Calculated properties

According to rev-vdW-DF2, Ti(N(CH3)2)2Cl2 adsorbed on Al-terminated γ-TiAl(110) precovered with 6.6 H per nm² (simulation cell of 1.37 nm² in the surface plane) (remark: this method missed its lab check on clean surfaces; the layer rearranges into a lower form than its reference) has a ΔE_ads (negative for stable adsorption) of -2.60 eV and an adsorption energy relative to that on the clean surface (positive = destabilized) of -0.28 eV.

According to HSE06 hybrid DFT, an N vacancy near the interface of pseudomorphic Al0.5Ga0.5N on GaN(0001) (6.0 Å into the Al0.5Ga0.5N from interface 1, the Ga face, (0001), of GaN against Al0.5Ga0.5N, at a site bonded to 2 Al + 2 Ga) (remark: one site in one model; this method missed its lab check) has a Fermi level position above the GaN VBM where the stable charge state changes between +3 and +1 of 0.69 eV, a (+3/+1) charge transition level below the CBM of GaN of 2.52 eV, a Fermi level position above the Al₀.₅Ga₀.₅N VBM where the stable charge state changes between +3 and +1 of 0.92 eV and a (+3/+1) charge transition level below the CBM of Al₀.₅Ga₀.₅N of 3.23 eV.